Simulation summary

compound & case & theory & net spin on the atom (in its Voronoi cell) [electrons] \\
\hline
elemental silicon & Ga on a lattice site next to Fe at an interstitial site, charge +1, spin 2, about Cs symmetry, nucleus: Si with 4 Si at 2.36 to 2.40 Å and 1 Fe at 2.89 Å, 2.89 Å from the atom with the most spin, mean of 2 alike & DD-PBE0 on HSE06 geometries & 0.006 \\